Simulation summary

[LDA+U] Cu2O (Pn-3m), +0.75% uniaxial strain along [001] (remark: without LO-TO splitting): highest zone-center phonon frequency = 687 cm-1; vs lab value: unstrained Cu2O (Pn-3m): highest zone-centre phonon = 79 meV (Γ4- (Γ15-) mode)
[PBE] GaAlAsSb (R3m): formation energy = -0.27 eV/atom
[PBE] tetragonal WIrO6 (P4/mmm, #123), under uniaxial strain of +1.2% in the [001] direction: calculated band gap = 0.00 eV
[PBEsol] trigonal WRuN2 (P3m1, #156), under an applied pressure of 10 GPa: density of states within about 0.2 eV of the Fermi level = 0.616 states/eV per atom
[HSE06@PBE] hexagonal Bi2InGaO6 (P-6m2, #187), using the Y2InGaO6 cell parameters: calculated smallest direct gap = 3.249 eV
[PBE] Sc4TiMn24 (I-43m): lattice constant a = 8.913 Å
[PBEsol] monoclinic SnGe4S5 (Cm, #8): formation energy = -0.32 eV/atom
[AM05] rhombohedral BeZnS2 (R3m, #160): volume = 16.9 Å³/atom
[PBEsol] C15 ScAl2 (Fd-3m) (remark: without LO-TO splitting): highest zone-center phonon frequency = 474 cm-1
[PBE+U] Sr6Cr5PtO18 (P3m1): calculated gap between filled and empty bands at the mesh's k-points, which can be wider than the band gap (0 if under 0.1 eV) = 0.00 eV
[r2SCAN] rhombohedral YTaAg2Cu8 (R3m, #160), (0001) biaxial strain, ε = -2%: volume = 13.7 Å³/atom
[PBEsol] tetragonal LiAgF2 (P4/mmm, #123) (remark: without LO-TO splitting): highest zone-center phonon frequency = 353 cm-1